Computed values

Q: What does rev-vdW-DF2 give for Ga<sub>6</sub>Te<sub>2</sub>Se<sub>3</sub>S (P3m1)?
A: The mean atomic volume is 26 Å^3/atom.